zinc blende Si<sub>0.5</sub>Ge<sub>0.5</sub>, phosphorus atom occupying a germanium lattice site next to an antimony atom occupying a silicon lattice site, ordered alloy phase
functional: r²SCAN
remark: P_Ge–Sb_Si(+2) can rearrange into a lower defect
lowest energy found relative to the nearest pair (charge +2, 4.6 Å apart): -0.26 eV